First-principles data

| crystal | symmetry | functional | result |
|---|---|---|---|
| Pu3ICl7 | P3m1 | r2SCAN+rVV10 | states at Fermi level with spin-orbit coupling 0.71 per eV per atom |
| Y3Mg3Pt2Ga | P-62m | r²SCAN | states at Fermi level with spin-orbit coupling 0.70 per eV per atom |
| HfTa5W6 | Immm | r²SCAN | states at Fermi level with spin-orbit coupling 0.88 per eV per atom; cohesive energy with spin-orbit coupling 7.46 eV/atom |
| FeCo4Ir15 | P4/mmm | r²SCAN | states at Fermi level with spin-orbit coupling 0.90 per eV per atom; cohesive energy with spin-orbit coupling 5.94 eV/atom |
| Sc2Zr3Sn4 | P21/c | r²SCAN | states at Fermi level with spin-orbit coupling 0.63 per eV per atom |
| Ir5Pt | Cmmm | r²SCAN | states at Fermi level with spin-orbit coupling 1.04 per eV per atom; cohesive energy with spin-orbit coupling 6.13 eV/atom |
| Hf3Zr3FeBi2 | P-62m | r²SCAN | states at Fermi level with spin-orbit coupling 0.53 per eV per atom |
| HfFe3P2 | C2/m | r²SCAN | states at Fermi level with spin-orbit coupling 0.37 per eV per atom; cohesive energy with spin-orbit coupling 5.07 eV/atom |
| HoHg3 | P6_3/mmc | r²SCAN | states at Fermi level with spin-orbit coupling 0.48 per eV per atom |
| Nb2PtTe6 | C2/m | r2SCAN+rVV10 | states at Fermi level with spin-orbit coupling 0.22 per eV per atom |
| Pd2IrTe4 | C2/m | r²SCAN | states at Fermi level with spin-orbit coupling 0.50 per eV per atom |
| MgPd4Pt | Cmmm | r²SCAN | states at Fermi level with spin-orbit coupling 1.04 per eV per atom |